First-principles data

DD-RSH-CAM gives Au on Y's site in YAl3N4 (Cm) (an ordered alloy) a highest stable charge state of 2 e and a lowest stable charge state q of -2 e.
DD-RSH-CAM predicts that Br at the Sb position (BrSb) in Al4Sb3As (P-43m, #215) (chemically ordered alloy) has a highest stable charge state of 2 e and a lowest stable charge state q of 0.00 e.
DD-RSH-CAM predicts that Cr at the Mg position (CrMg) in MgZn3Se4 (P-43m, #215) (chemically ordered alloy) (remark: this method missed its lab check) has a highest stable charge state of 1 e and a lowest stable charge state q of -1 e.
HSE06 gives Pd at the Ge position (PdGe) in orthorhombic germanium monoselenide (remark: a further charge may be stable) a highest stable charge state of 0.00 e and a lowest stable charge state q of -2 e.
DD-RSH-CAM predicts that S on As's site in Al8SbAs7 (F-43m) (an ordered alloy, on the 24g site with 4 Al neighbours at a mean 2.47 Å) (remark: this method missed its lab check) has a highest stable charge state of 1 e and a lowest stable charge state q of 0.00 e.
r2SCAN+rVV10 with HSE06 band edges predicts that Cr at the Ga position (CrGa) in GaAlSb2 (P-4m2, #115) (chemically ordered alloy) (remark: a further charge may be stable; this method missed its lab check) has a highest stable charge state of 0.00 e.
DD-RSH-CAM predicts that As at the Al position (AsAl) in Ga3AlP4 (P-43m, #215) (chemically ordered alloy) has a highest stable charge state of 2 e.
HSE06 gives interstitial Pt (Pt_{i}) in Ge4Se3S (P-1, #2) (chemically ordered alloy) (remark: a lower state may be missing; a further charge may be stable; a charge may not be stable; this method missed its lab check) a highest stable charge state of 2 e and a lowest stable charge state q of 0.00 e.
HSE06 gives interstitial O (O_{i}) in Ga7AlAs8 (F-43m, #216) (chemically ordered alloy) (remark: a lower state may be missing; a further charge may be stable; a charge may not be stable; this method missed its lab check) a highest stable charge state of 0.00 e and a lowest stable charge state q of -2 e.
HSE06 predicts that Ag at the Zr position (AgZr) in hafnium zirconate (P-1, #2) (chemically ordered alloy) has a highest stable charge state of 1 e and a lowest stable charge state q of -3 e.
r2SCAN with HSE06 band edges predicts that interstitial Si (Si_{i}) in InAl3P4 (P-43m, #215) (chemically ordered alloy) (remark: a lower state may be missing; the guest may have taken a host atom's site) has a highest stable charge state of 4 e.
r2SCAN+rVV10 with HSE06 band edges predicts that interstitial As (As_{i}) in Mg3CdTe4 (P-43m, #215) (chemically ordered alloy) (remark: a lower state may be missing; the guest may have taken a host atom's site) has a highest stable charge state of 3 e.